Task: estimate the r²SCAN result for olivine-type Mg$_2$GeSe$_4$.
Answer: formation energy -1.0 eV per atom

Task: estimate the r²SCAN result for YPO4 [P21/c].
Answer: formation energy -3.3 eV per atom

Q: What does r²SCAN give for Ga$_2$Rh$_3$Mn [P$\bar{3}$m1, #164]?
A: The formation energy is -0.7 eV per atom.

Task: estimate the r²SCAN+rVV10 result for Ba2TiS4 [Pnma].
Answer: formation energy -2.1 eV per atom

Q: What does r²SCAN give for Al$_{10}$ZnO$_{16}$ [R3m, #160]?
A: The formation energy is -3.2 eV per atom.

Task: estimate the r²SCAN result for LuPrO$_3$ [Pnma, #62].
Answer: formation energy -3.7 eV per atom

Q: What does r²SCAN give for Nb$_2$Zr$_2$Sr$_3$O$_{12}$ [R$\bar{3}$m, #166]?
A: The formation energy is -3.3 eV per atom.

Q: What does r²SCAN give for V$_2$CAs MAX phase?
A: The formation energy is -0.6 eV per atom.

Q: What does r²SCAN give for NbSr$_2$N$_3$ [C2/c, #15]?
A: The formation energy is -1.3 eV per atom.

Task: estimate the r²SCAN result for CuSrF$_5$ [C2/c, #15].
Answer: formation energy -2.8 eV per atom

Task: estimate the r²SCAN+rVV10 result for PrCl₂F [P6₃/mmc, #194].
Answer: formation energy -3.3 eV per atom

Q: What does r²SCAN+rVV10 give for HfMo$_2$O$_8$ (hafnium molybdate) [P$\bar{3}$1c, #163]?
A: The formation energy is -2.6 eV per atom.

Task: estimate the r²SCAN+rVV10 result for LaSe2 [P21/c].
Answer: formation energy -2.0 eV per atom

Task: estimate the r²SCAN+U result for MnCO₃ [P2/c].
Answer: formation energy -1.8 eV per atom
Experimentally, MnCO3 (R-3c) has a formation enthalpy of -894.1 kJ/mol (298 K).

Q: What does r²SCAN give for Sr2IrO5 [Pnma]?
A: The formation energy is -2.1 eV per atom.

Q: What does r²SCAN give for CaZr$_4$(PO$_4$)$_6$ (calcium zirconium phosphate) [R$\bar{3}$, #148]?
A: The formation energy is -3.0 eV per atom.

Task: estimate the r²SCAN result for MoAg$_3$O$_3$F$_3$ [R3, #146].
Answer: formation energy -1.6 eV per atom

Q: What does r²SCAN give for Cs$_2$U$_2$O$_7$ (caesium diuranate) [C2/m, #12]?
A: The formation energy is -3.0 eV per atom.
When Cs2U2O7 (C2/m) is measured, the formation enthalpy is -3220 kJ/mol (298.15 K).

Q: What does r²SCAN+rVV10 give for PrRbSe$_2$ [R$\bar{3}$m, #166]?
A: The formation energy is -2.0 eV per atom.

Q: What does r²SCAN give for KNdPdO3 [C2/m]?
A: The formation energy is -2.1 eV per atom.

Q: What does r²SCAN give for AuNa$_2$KO$_2$ [Pnnm, #58]?
A: The formation energy is -1.2 eV per atom.

Q: What does r²SCAN+rVV10 give for PtSeS [P3m1]?
A: The formation energy is -0.4 eV per atom.

Q: What does r²SCAN give for LuRbO$_2$ [R$\bar{3}$m, #166]?
A: The formation energy is -2.9 eV per atom.

Q: What does r²SCAN give for pyrite-type PdN2 [Pa-3]?
A: The formation energy is 0.4 eV per atom.

Q: What does r²SCAN+U give for BaNd₂NiO₅ [Immm, #71]?
A: The formation energy is -3.0 eV per atom.

Q: What does r²SCAN+U give for NiAsO$_4$ [I4$_1$md, #109]?
A: The formation energy is -1.2 eV per atom.

Q: What does r²SCAN give for RhCaBa$_3$O$_6$ [R$\bar{3}$c, #167]?
A: The formation energy is -2.5 eV per atom.

Task: estimate the r²SCAN result for MoZnN$_2$ [P6$_3$/mmc, #194].
Answer: formation energy -0.4 eV per atom

Q: What does r²SCAN+U give for AgNiPd2O6 [C2/m]?
A: The formation energy is -0.6 eV per atom.

Task: estimate the r²SCAN result for Zn$_2$VO$_7$P [Cm, #8].
Answer: formation energy -2.2 eV per atom

Q: What does r²SCAN+rVV10 give for HgZnSe2 [Pmn21]?
A: The formation energy is -0.5 eV per atom.

Task: estimate the r²SCAN+U result for CoLiF$_4$ [P2$_1$/c, #14].
Answer: formation energy -2.5 eV per atom